Computed values

Task: estimate the HISS + one-dimensional multiphonon theory with HSE06 coupling result for a lead substitutional on magnesium in MgO (magnesium oxide) (net spin 1 μB at charge +1 and 0 μB at charge 0) (remark: other routes probably dominate; such values missed their lab check badly, and real capture can be far faster).
Answer: direct non-radiative multiphonon capture cross-section for electrons at 300 K, defect initially in charge state +1 3e-21 cm²

Q: What does HSE06 + one-dimensional multiphonon theory give for a defect pair of a missing oxygen atom and a tungsten substitutional on hafnium in monoclinic HfO$_2$ (P2$_1$/c, no. 14) (on the O site with 3 Hf neighbours at a mean 2.08 Å, net spin 1 μB at charge +3 and 2 μB at charge +2) (remark: the spin is unsure; the pair isn't bound at some charges; other routes probably dominate; such values missed their lab check badly, and real capture can be far faster)?
A: The direct non-radiative multiphonon capture cross-section for electrons at 300 K, defect initially in charge state +3 is 1.5e-20 cm², the direct non-radiative multiphonon capture cross-section for electrons at 150 K, defect initially in charge state +3 is 2.9e-21 cm², the direct non-radiative multiphonon capture cross-section for electrons at 450 K, defect initially in charge state +3 is 1.2e-19 cm², the C$_n$ (300 K, direct multiphonon capture, defect charge q = +3 before capture) is 1.4e-13 cm³/s and the E$_a$ of the electron capture cross section around 300 K, defect initially in charge state +3 is 0.11 eV.

Q: What does HISS + one-dimensional multiphonon theory with HSE06 coupling give for a defect pair of a missing silicon atom and a germanium substitutional on silicon in 4H-SiC (P6$_3$mc, no. 186) (on the hexagonal site of Si and the hexagonal site of Si, net spin 2 μB at charge 0 and 3 μB at charge -1, in a metastable form at charge 0) (remark: the same atoms are lower as another defect; may be a broken-symmetry spin state; the pair isn't bound at some charges; other routes probably dominate; such values missed their lab check badly, and real capture can be far faster)?
A: The direct multiphonon-emission cross section for valence-band hole capture at 300 K, q = -1 is 8e-23 cm².

Q: What does DD-r2SCAN + one-dimensional multiphonon theory with HSE06 coupling give for a defect pair of a magnesium substitutional on gallium and a lithium substitutional on gallium in GaN (gallium nitride) (net spin 1 μB at charge -2 and 0 μB at charge -3) (remark: the pair isn't bound at some charges; from an extrapolated curve; other routes probably dominate; such values missed their lab check badly, and real capture can be far faster)?
A: The direct multiphonon-emission cross section for valence-band hole capture at 300 K, q = -3 is 2.7e-21 cm².

Task: estimate the HSE06 + one-dimensional multiphonon theory result for a defect pair of an oxygen self-interstitial and a phosphorus substitutional on silicon in alpha-quartz SiO$_2$ (P3$_2$21, no. 154) (net spin 1 μB at charge 0 and 0 μB at charge -1, in a metastable form at charge -1) (remark: depends on where the coupling is taken; such values missed their lab check badly, and real capture can be far faster).
Answer: direct non-radiative multiphonon capture cross-section for electrons at 300 K, defect initially in charge state 0 5.3e-22 cm², direct non-radiative multiphonon capture cross-section for electrons at 150 K, defect initially in charge state 0 7.3e-23 cm², direct non-radiative multiphonon capture cross-section for electrons at 450 K, defect initially in charge state 0 4.6e-21 cm², C$_n$ (300 K, direct multiphonon capture, defect charge q = 0 before capture) 8.8e-15 cm³/s and E$_a$ of the electron capture cross section around 300 K, defect initially in charge state 0 0.12 eV

Q: What does DD-r2SCAN + one-dimensional multiphonon theory with HSE06 coupling give for Ga on Zn's site next to interstitial O in InGaZnO4 (P2/m) (with its cations ordered, net spin 1 μB at charge 0 and 0 μB at charge -1) (remark: one charge is never the lowest (negative U); depends on where the coupling is taken; such values missed their lab check badly, and real capture can be far faster)?
A: The direct non-radiative multiphonon capture cross-section for electrons at 300 K, defect initially in charge state 0 is 9.8e-17 cm².